Q: What does r2SCAN meta-GGA give for an O atom (bonded to 1 In, 1 Ga and 2 Zn; 2.92 Å from the defect) at interstitial H (charge -1; as a hydroxyl; nearest metals Ga at 2.4 Å, Zn at 2.4 Å, In at 2.7 Å, Ga at 3.0 Å and Ga at 3.0 Å) in amorphous phase of In-Ga-Zn-O with 1:3:2 cation stoichiometry (remark: such values missed their lab check; a learned potential made the glass; metals trap two of the electrons, and in HSE06 such forms are almost never as stable as charge +1)?
A: The nuclear quadrupole coupling constant C_Q of ¹⁷O is -2.43 MHz and the EFG asymmetry parameter η is 0.79.

Q: What does r²SCAN+rVV10 give for a short-circuited metal-insulator-metal stack (metal: Ir(111), insulator: wurtzite Al₀.₈₆Sc₀.₁₄N(0001)) (8 cation planes thick, ordered alloy with zigzag chains of the rarer cation, fcc Ir strained to fit the film, abrupt single-domain model) (remark: the same calculation in HSE06 missed its lab check)?
A: The electron Schottky barrier height with polarization pointing away from the interface is 2.24 eV, the φ_Bn at the interface where P points from the film into the electrode is 2.53 eV, the p-type SBH (polarization away from the interface) is 1.68 eV and the hole Schottky barrier height with polarization pointing toward the interface is 1.39 eV.

Task: estimate the PBE0-D3(BJ) on r²SCAN+rVV10 geometries result for the reaction La-O + NH3 → La-NH2 + H-O of one molecule with one La-O bond in glassy La₂O₃ (at one 2.34 Å bond picked as typical, with the attacked La bonded to 7 O, and the leaving O to 4 La at angles of 96°, 102° and 102° to the bond) (remark: the same calculation in r2SCAN+rVV10 missed its lab check on reaction energies; a learned potential made the glass; other bonds change too; the search is unsure in glasses with a metal; the attacked bond doesn't fully break).
Answer: reaction energy relative to the gas-phase molecule and the pristine glass (negative = exothermic) 0.05 eV

Task: estimate the r²SCAN on HSE06 geometries result for Al_Si-Al_Si in 4H-SiC (4H polytype, charge -1, spin 1/2, on the hexagonal site of Si and the hexagonal site of Si, about Cs symmetry, nucleus: Al with 4 C at 1.96 to 2.01 Å, part of the defect, 2.0 Å from the atom with the most spin, mean of 2 alike) (remark: the isotropic part lacks core polarization).
Answer: ²⁷Al isotropic hyperfine coupling constant -21.6 MHz and axial part b of the aluminum-27 hyperfine interaction (A∥ = A_iso + 2b) 7.52 MHz

Q: What does r²SCAN+rVV10 on rev-vdW-DF2 geometries give for an ordered monolayer of the carboxylic acid C7H5F9O2 (R-COOH → RCOO* + ½ H2, R = 1H,1H,2H,2H-perfluorohexyl) on bare (111)-oriented gold surface (2.29 molecules per nm², 1 per cell) (remark: not checked against measurements; without the herringbone reconstruction)?
A: The energy of reaction per attached molecule starting from the unfunctionalised substrate and the gas (negative if downhill) is -0.34 eV and the substrate work function before coating is 5.29 eV.

Task: estimate the HISS result for Siᵢ-Ge_Si in diamond cubic Si [Fd3̄m, No. 227] (net spin 1 μB at charge +1 and 0 μB at charge 0, in a metastable form at charge 0) (remark: one charge is never the lowest (negative U); it has rearranged away from the named sites; one vibration describes it poorly; such values missed their lab check).
Answer: electron–phonon coupling strength (Huang–Rhys factor) in charge state +1, from the geometry of charge state 0 21, effective phonon energy at charge +1, +1/0 configuration coordinate 19 meV, electron–phonon coupling strength (Huang–Rhys factor) in charge state 0, from the geometry of charge state +1 19, effective phonon energy at charge 0, +1/0 configuration coordinate 13 meV and free-to-bound emission linewidth at 0 K (electron capture in charge state +1) 0.11 eV

Task: estimate the DFT (PBEsol) result for the band of the O-H stretch of hydrogen-bonded OH bonded to Si (the higher in wavenumber of 2 such; one mode per cell) at the reacting site after the step O-H* + SiMe3(NEt2) → O-SiMe2(NEt2)* + CH4 on SiO₂(101) (α-cristobalite, 4.9 single silanols/nm²) (1.6 nm² cell) (remark: such values missed their lab check in r2SCAN+rVV10; the product may have lower forms).
Answer: ω_harm 3297 cm⁻¹

Task: estimate the PBEsol on HSE06 geometries result for V_Y-V_O in bixbyite Y₂O₃ (charge -2, spin 1/2, on the Y site with 6 O at a mean 2.28 Å, about C1 symmetry, nucleus: Y with 5 O at 2.22 to 2.30 Å, 4.2 Å from the atom with the most spin) (remark: hardly checked against measurements for such a metal; the orbital term is left out, and may be large; the isotropic part lacks core polarization).
Answer: A_iso(⁸⁹Y) -85.9 MHz and anisotropic ⁸⁹Y hyperfine parameter b (A∥ = a + 2b) -6.39 MHz

Task: estimate the LAK on r²SCAN geometries result for InP (F-43m) with Hg on 3.12% of the In sites (6.1×10²⁰ cm⁻³) (periodic array of neutral dopants, at the undoped r2SCAN+rVV10 lattice, no spin-orbit coupling) (remark: not checked against measurements).
Answer: Fermi level position below the valence band maximum 0.149 eV and E_C − E_F 1.649 eV

Q: What does r²SCAN+rVV10 give for the ligand transfer F* + Zn(CH3)2 → CH3* + ZnF(CH3), which hands CH3 to a top Al atom (originally bonded to 2 O and 2 F) on F-covered amorphous Al₂O₃ (7.2 F atoms/nm²) (1.11 nm² cell) (remark: this method missed its lab check on barriers; one patch of a glass that a learned potential made; the surface is metastable, as it has a lower form)?
A: The E_a from the adsorbed state is 0.45 eV, the relative energy of the transition state, with the separated reactants as zero is -0.18 eV and the reverse activation energy from the adsorbed products is 0.87 eV.

Task: estimate the rev-vdW-DF2 result for the surface reaction CH₃OH* → CH₂OH* + H* over Rh(111) in the presence of 1.3 adsorbed acac groups per nm² (1.57 nm² cell, acac: acetylacetonate) (remark: this method missed its lab check on clean surfaces' barriers; any barrier to entering the layer is left out).
Answer: E_TS − E(gas-phase reactant) -0.19 eV

Q: What does r²SCAN+rVV10 give for the reaction Mg-O + HF → Mg-F + H-O of one molecule with one Mg-O bond in amorphous CaMgSi2O6 (at one 1.92 Å bond picked for a low transition state, with the attacked Mg bonded to 5 O, and the leaving O to 1 Si, 1 Mg and 1 Ca at angles of 119° and 131° to the bond) (remark: this method missed its lab check on reaction energies; a learned potential made the glass; other bonds change too; the search is unsure in glasses with a metal; the molecule falls apart with no barrier; the attacked bond doesn't fully break)?
A: The ΔG_rxn (25 °C, each gas at 1 bar) is -1.08 eV, the ΔG_rxn (400 °C, each gas at 1 bar) is -0.50 eV and the ΔG_rxn (900 °C, each gas at 1 bar) is 0.24 eV.